When C15b Laves phase CaMgNi₄ is calculated with r2SCAN, for the best-conducting or the mean polarisation (remark: above a zero of ε1 at 4.28 eV that is too damped to count), the energy of the lowest plasmon for the best-conducting or the mean polarisation is 8.77 eV.
We ran the Bethe-Salpeter equation (on r2SCAN's bands) on HgZnCl4 [I-4] and found that its binding energy of the lowest singlet exciton by the Bethe-Salpeter equation is 0.742 eV, its height of the first bright exciton above the lowest singlet is 0.000 meV, its total oscillator strength of the first bright exciton is 1.36 per nm³ and its height of the lowest singlet exciton above the lowest triplet is 472.7 meV.
We ran r2SCAN+rVV10 on Cd₃PI₃ [Pmm2] and found that its change of the mean refractive index with pressure is 32.70 10⁻³ per GPa, its largest stress-optic coefficient is 68.4 per TPa, its largest acousto-optic figure of merit for longitudinal sound is 94.32 10⁻¹⁵ s³/kg and its largest Brillouin figure n⁷p²/ρv is 1126.7 10⁻⁹ m² s/kg.
When ScMgIn [P6̄2m] is calculated with phonons alone in r2SCAN, at 300 K, the mean free path of electrons at 300 K in r2SCAN is 19.4 nm.